First-principles data

Compound	Case	Functional	Remark	Bond length Br-B [Å]	Height above the adsorbate-free surface's top heavy atom [Å]
bare (111)-oriented copper surface	Br atom (in BBr2; bonded to B) of reacted BBr3 (split into BBr2 (on Cu) and Br (on Cu)), coverage 1.14 × 10¹⁴ cm⁻²	r2SCAN+rVV10	other products may be lower	1.98	2.8